Calculated properties

O$_{12}$ScY$_7$ (C2/c) by r2SCAN => particle elongation (Gibbs–Wulff construction) 1.017, particle flatness (Wulff model) 1.02, dominant facet family's share of the equilibrium crystal shape (ECS) area 51 %, average surface energy of the equilibrium crystal shape 1.06 J/m², formation energy of a 5 nm nanoparticle -3.722 eV atom⁻¹, sphericity of the Wulff shape 0.85
Li2O (Fm-3m) by HSE06 => calculated bandgap 6.65 eV; vs measured: band gap = 8.0 eV (single crystal)
Cu$_5$InLa (Pnnm), (010) facet by r2SCAN => γ$_{surf}$ 1.31 J/m²
ErCu3Ni4O12 (Im-3) by r2SCAN => V/N 9.1 Å^3/atom
Ti3AlN (Pm-3m), compare: structure by RPBE => volume V from the Hammer–Hansen–Nørskov functional (RPBE) 14.35 Å^3/atom, formation energy computed using the RPBE functional -0.864 eV atom⁻¹
CaLa$_3$O$_4$Se$_3$ (Amm2), (013) facet by r2SCAN (remark: on the second side of (013), next to La and O) => dissociation barrier of adsorbed H$_2$ (r2SCAN) 0.57 eV, energy barrier for dissociating gaseous H$_2$ on the surface (r²SCAN) 0.504 eV, E$_{FS}$(H$_2$ dissociation, adjacent fragments, r²SCAN) 0.13 eV, r²SCAN transition state energy for dissociative chemisorption of H$_2$ 0.50 eV
Ba$_2$Fe$_4$Nd$_2$O$_{11}$ (Cmmm) by r²SCAN+U (remark: 4f moments left out) => total magnetic moment per atom 0.00 μ_B/atom
spinel CoO$_4$Rh$_2$ by PBE0 => ΔH$_f$ -1.18 eV atom⁻¹
AlLa$_2$Zn$_5$ (Amm2), (113) facet by r²SCAN+rVV10 => γ$_{surf}$ 1.30 J/m²
Bi$_3$LiS$_5$ (C2/m) by r²SCAN+rVV10 => shear modulus G 23 GPa, tensile modulus 60 GPa
AsTe$_3$Zr$_3$ (P2$_1$/m) by r²SCAN+rVV10 => ρ$_{calc}$ 6.69 g/cm^3, ΔE vs. competing phases 16 meV per atom, cohesive energy per atom 5.22 eV atom⁻¹, Fermi-level density of states 0.46 per eV per atom
O$_7$Si$_2$Ti$_2$ (C2/m) by r2SCAN => total magnetic moment per atom 0.00 μ_B/atom